{"compound": "orthorhombic In5 Pd6 Sc1", "space_group": "Cmmm", "method": "r2SCAN", "interband imaginary permittivity ε″ at 3 eV": 9.2, "interband imaginary permittivity ε″ at 5 eV": 7.6}
{"compound": "IrGa2Al6", "space_group": "P-62m", "method": "r2SCAN", "interband imaginary permittivity ε″ at 0.5 eV": 46, "interband imaginary permittivity ε″ at 0.75 eV": 35, "interband imaginary permittivity ε″ at 1 eV": 34, "interband imaginary permittivity ε″ at 1.25 eV": 23, "interband imaginary permittivity ε″ at 1.5 eV": 19, "interband imaginary permittivity ε″ at 2 eV": 39}